| compound | functional | remark | result |
|---|---|---|---|
| R-3 In6WO12(11-20) on R-3m NaRhO2(0001) | r2SCAN+rVV10 | - | work per unit area to separate the interface into two free surfaces 1.43 J m-2; shortest film–substrate distance 2.17 angstrom; interface dipole Δ 1.69 eV |
| YPt₃(100)/MgB₄(101) stack | r2SCAN+rVV10 | this method failed a lab check: work of separation | work per unit area to separate the interface into two free surfaces 3.31 J m-2 |